| Crystal | Case | Functional | Remark | Activation barrier from reactants adsorbed at infinite separation [eV] |
|---|---|---|---|---|
| the reaction CH2CHC(CCH)CHC* + O* → CHCHC(CCH)CHC* + OH* on Ru(10-15) | - | r²SCAN+rVV10//rev-vdW-DF2 | the same calculation in rev-vdW-DF2 missed its lab check | 1.80 |
| the reaction MoCp(CO)2(NO)* + H* → Mo(CO)2(NO)* + CpH* on Mo(110) precovered with 11.4 H per nm² | 1.75 nm² cell | rev-vdW-DF2 | this method missed its lab check on clean surfaces' barriers; an adsorbed state may be short-lived; only an estimate, as no saddle converged | 5.19 |